DFT results

[BLYP+D3(BJ)] Ba1 Br2 O4 (Ccce, orthorhombic): lowest zone-center optical phonon frequency (negative if imaginary) = 50.22 cm^-1, average electronic part of the relative permittivity = 3.457, directionally averaged long-wavelength refractive index = 1.859
[HSE] Cd2SnSiAs4 (I-4) (remark: doubtful: it includes the strain energy of another functional's geometry): ΔH_mix relative to CdSiAs2 (I-42d) and CdSnAs2 (I-42d) = 3.054 meV atom⁻¹
[rVV10] hafnium vanadium selenide HfVSe4 (P2/m, monoclinic): bulk elastic modulus = 39 GPa
[SevenNet-l3i5 (machine-learned potential)] Sn5SSe3Te (R3m), +1.5% uniaxial strain along [0001] (remark: without LO-TO splitting): highest phonon wavenumber at q = 0 (without LO–TO splitting) = 201 cm^-1
[PET-OMat-S (machine-learned potential)] NbMoGe2 (P3m1): single-crystal elastic constant C44 = 145.1 GPa, Poisson's ratio (Voigt–Reuss–Hill average) = 0.353
[PET-MAD-S 1.6+D3(BJ) (machine-learned potential)] InGaBr6 (C2): lowest zone-center optical phonon frequency (negative if imaginary) = 58.19 cm^-1
[r²SCAN] Al1 As6 In6 Sb1 (R3m, rhombohedral): lattice parameter along the a axis = 4.319 Å, lattice parameter c = 74.27 Å, mass density = 5.344 g cm⁻³, average distance from each atom to its closest neighbor = 2.620 Å, minimum first-shell coordination distance d_min of As = 2.452 Å, longest As–X distance (X = first-shell neighbor) = 2.648 Å
[r²SCAN+SOC] francium potassium silver telluride FrKAg2Te2 (P-3m1, trigonal): electron band mass = 0.10 m₀
[r²SCAN+D3(BJ)] α-carbon monoxide, external pressure of 1 GPa: lowest zone-center optical phonon frequency (negative if imaginary) = 60.10 cm^-1
[DFT-LDA] Al2Te5 (I4/m): static dielectric constant ε_0 = 22
[GGA-PBEsol] lanthanum zirconium nitride LaZr3N4 (Pm-3m, cubic): Poisson's ratio (Voigt–Reuss–Hill average) = 0.250, longitudinal sound velocity v_l (polycrystalline) = 7.376 km s⁻¹, aggregate shear-wave velocity V_S = 4.259 km s⁻¹, Debye characteristic temperature from elastic data = 594.1 K
[PBEsol+SOC] Gd1 O1 Se2 Te1 (P4/nmm, tetragonal), applied [100]–[001] shear of +1.2%: magnetic moment per atom = 1.4 Bohr magnetons per atom